First-principles data

formula & space group & system & theory & remark & result & experiment \\
\hline
Si$_{2}$GeSn & Pmm2, #25 & (001)-plane biaxial strain: +2.25% & DFT-PBEsol & - & Voigt–Reuss–Hill shear modulus 42.71 GPa; Young's modulus E in the Hill approximation 104.3 GPa; E(ε) − E(0) 8.423 meV per atom; average of the two in-plane principal stresses (tension taken as positive) 2.475 GPa; ν (Hill average) 0.222; polycrystalline P-wave velocity 5.331 km s⁻¹ & - \\
rutile-type RhO$_{2}$ & - & - & MACE-MPA-0 (machine-learned potential) & without LO-TO splitting & highest Γ-point phonon frequency 615 cm-1 & - \\
hexagonal diamond Si & - & - & SCC-DFTB (tight binding) & - & directionally averaged hole effective mass (harmonic mean) 0.209 m₀ & Si (Fd-3m): hole mass 0.49 m_e (300 K) \\
NiCuAl$_{2}$ & P4/mmm, #123 & - & PET-OMAD-S (machine-learned potential) & - & volume per atom 12.3 A^3/atom & - \\